Computed values

| formula | symmetry | method | result | observed |
|---|---|---|---|---|
| Cs₂Cu₂S₄U | C2/m | r2SCAN+rVV10 shifted to the HSE06 gap | refractive index at 589 nm (nearly perpendicular to the ab plane) 2.31; refractive index at 589 nm (at 4° from a) 2.73; refractive index at 589 nm (along b) 3.22 | - |
| Sr2YMn2GaO7 | Ima2 | r2SCAN+U shifted to the HSE06 gap | refractive index at 589 nm (along a) 2.01; refractive index at 589 nm (along b) 1.96; refractive index at 589 nm (along c) 1.95 | - |
| potassium hydrogen disilicate (KSi₂O₄(OH)) | C2/m | r2SCAN shifted to the HSE06 gap | refractive index at 589 nm (at 54° from c) 1.49; refractive index at 589 nm (along b) 1.50; refractive index at 589 nm (at 20° from a) 1.53 | KSi2O4(OH) (orthorhombic): refractive index 1.53 (at 589 nm, single value) |
| K₂P₄SnZn₃ | Cm | r2SCAN shifted to the HSE06 gap | refractive index at 589 nm (perpendicular to the bc plane) 2.92; refractive index at 589 nm (along b) 3.13; refractive index at 589 nm (along c) 3.28 | - |